We ran DFT-PBE on magnesium aluminum niobium sulfide (Mg2AlNbS6) (R3, rhombohedral) (remark: doubtful) and found that its harmonic mean of the directional hole effective masses is 0.558 m_e.
When Ge2O3 (Cmcm) is calculated with rev-vdW-DF2, the ΔEf is -1.48 eV per atom.
When NbRu (P4/mmm) (+2.4% uniaxial strain along [110]) is calculated with DFT-PBE (remark: doubtful), the total energy per atom referenced to zero strain is 3.771 meV per atom.
We ran DFT-PBE on GaAlNP (Cm, monoclinic) (-1% biaxial strain in the (010) plane) and found that its total energy per atom referenced to zero strain is 2.290 meV per atom and its average in-plane stress (tensile positive) is -2.220 GPa.
We ran DFT (r2SCAN) on orthorhombic ruthenium diboride (-2.4% uniaxial strain along [100]) and found that its density of electronic states g(E) within roughly 0.2 eV on either side of the Fermi level is 0.177 states/eV per atom, its total energy per atom referenced to zero strain is 6.747 meV per atom and its uniaxial tensile stress (negative in compression) is -10.51 GPa.
We ran DFT-PBEsol on HfSe2 (I-42d) (remark: doubtful) and found that its me* is 1.10 m_e.
We ran SevenNet-l3i5 (machine-learned potential) on a 2D slab of tin monoxide (-1% biaxial strain in its plane) and found that its minimum optical phonon frequency ω_min at the Γ point (imaginary modes negative) is 93.81 cm-1.
When GeSi2 (P-3m1, trigonal) (+2% biaxial strain in the (0001) plane) is calculated with DFT-PBE, the volume per atom is 22.3 Å^3/atom.
We ran GW (G0W0@PBE) on rubidium yttrium sulfide (RbYS2) (R-3m, rhombohedral) (+2% biaxial strain in the (11-20) plane) and found that its calculated lowest direct band-gap energy E_dir is 4.348 eV.
When a 2D slab of cadmium chloride is calculated with PBE+D3(BJ), the ionization potential (IP) is 7.96 eV.
When Cu3Au-type InPt3 is calculated with r2SCAN+rVV10, the density of electronic states g(E) within roughly 0.2 eV on either side of the Fermi level is 0.722 states/eV per atom, the average vF is 4.121 10⁵ m/s, the G_VRH is 74.75 GPa, the Hill Young's modulus EH is 202.3 GPa, the elastic tensor component C11 is 299.6 GPa and the elastic tensor component C12 is 194.2 GPa.
We ran HSEsol on gadolinium cerium oxide (Gd3CeO4) (Amm2, orthorhombic) (remark: doubtful: the run may have ended in a false, metastable or unconverged electronic or spin state) and found that its magnetic moment is 3.21 μB per atom.